Calculated properties

Formula & Functional & Remark & ε(+2/+1) − E$_v$ [eV] & E$_c$ − ε(+2/+1) [eV] & Charge-state transition energy E(+2/+1) on the absolute vacuum scale [eV] \\
\hline
Hf adatom on a freestanding 2H-WSe$_2$ monolayer & HSE06 & such values missed their lab check & -0.39 & 2.47 & -5.87 \\